Simulation summary

[SevenNet-0 (machine-learned potential)] orthorhombic Ni3Pd (110) surface (#47), 4.1 Å thin film: specific surface energy = 1.41 J m⁻²
[DFT (PBEsol)] monoclinic GaN4ScY2 (010) surface (#8), 4.9 Å thin film: specific surface energy = 2.41 J m⁻²
[DFT (PBEsol)] rhombohedral ordered Ge0.5Si0.5C (11-20) surface (#160), 7.9 Å thin film: specific surface energy = 2.04 J m⁻²
[DFT (PBEsol)] Ta2VW3 (Cmmm), (010) surface, 6.8 Å film: specific surface energy = 3.15 J m⁻²
[MACE-MPA-0+D3(BJ) (machine-learned potential)] PbCdSSe (R3m), (11-20) surface, 6.1 Å film: specific surface energy = 0.55 J m⁻²
[SevenNet-l3i5 (machine-learned potential)] rock salt silver bromide (001) surface, 5.8 Å thin film: specific surface energy = 0.09 J m⁻²
[DFT (PBE)] face-centered cubic cobalt (110) surface, 7.5 Å thin film: specific surface energy = 2.43 J m⁻² [measured: Co (Fm-3m): mean surface energy = 1.95 J/m² (solid at melting point)]
[DFT-LDA] A-type lutetium oxide (10-11) surface, 8.1 Å thin film (remark: doubtful: it includes the strain energy of another functional's geometry): specific surface energy = 1.24 J m⁻²
[PET-OMat-S (machine-learned potential)] layered hexagonal aluminum nitride (0001) surface, 8.4 Å thin film: specific surface energy = 0.75 J m⁻²
[DFT (PBE)] monoclinic BCsSe3 (001) surface (#14), 11.8 Å thin film (remark: doubtful: it includes the strain energy of another functional's geometry): specific surface energy = 0.16 J m⁻²
[DFT (r2SCAN)] trigonal InO3Sc (11-20) surface (#156), 8.4 Å thin film: specific surface energy = 1.41 J m⁻²
[DFT (PBEsol)] CrSi2-type tantalum digermanide (0001) surface, 6.7 Å thin film: specific surface energy = 2.07 J m⁻²
[MACE-MPA-0 (machine-learned potential)] tetragonal FeRu (110) surface (#123), 3.6 Å thin film: specific surface energy = 2.15 J m⁻²
[MEAM (force field)] Pt2Mo-type Ni2V (100) surface, 6.3 Å thin film: specific surface energy = 2.41 J m⁻²
[vdW-DF-cx] MgS2 (R-3m), (11-20) surface, 7.9 Å film (remark: doubtful: it includes the strain energy of another functional's geometry): specific surface energy = 0.79 J m⁻²
[CHGNet 0.3.0 (machine-learned potential)] MoFe2B4 (Immm), (001) surface, 6.2 Å film: specific surface energy = 1.13 J m⁻²
[PBE+D3(BJ)] orthorhombic Al3AsP2 (100) surface (#44), 5.9 Å thin film (remark: doubtful: it includes the strain energy of another functional's geometry): specific surface energy = 1.17 J m⁻²
[DFT (PBEsol)] hexagonal Bi3Na (0001) surface (#194), 5.6 Å thin film: specific surface energy = 0.33 J m⁻²
[DFT (r2SCAN)] C14 Mg2Y (P63/mmc), (10-10) surface, 15.6 Å film (remark: doubtful: it includes the strain energy of another functional's geometry): specific surface energy = 0.99 J m⁻²
[DFT-LDA] NiAs-type zirconium monotelluride (11-20) surface, 7.4 Å thin film (remark: doubtful: it includes the strain energy of another functional's geometry): specific surface energy = 1.17 J m⁻²
[r²SCAN+rVV10] Co2NiSi6 (P-3m1), (11-20) surface, 3.8 Å film: specific surface energy = 1.93 J m⁻²
[DFT (r2SCAN)] CaMnO3 (Pnma), (100) surface, 5.4 Å film (remark: not the ground state; doubtful: it includes the strain energy of another functional's geometry): specific surface energy = 1.17 J m⁻²
[WC] γ-titanium aluminide (101) surface (#123), 13.9 Å thin film (remark: doubtful: it includes the strain energy of another functional's geometry): specific surface energy = 1.85 J m⁻²
[PET-MAD-S 1.6 (machine-learned potential)] orthorhombic titanium monosilicide (010) surface (#65), 12.6 Å thin film: specific surface energy = 1.28 J m⁻²